- orthorhombic SiSe in Imma: QSGW calculated band gap 1.39 eV
- rhombohedral BaPbCl in R-3m: HSE06+D3(BJ) calculated band gap 0.00 eV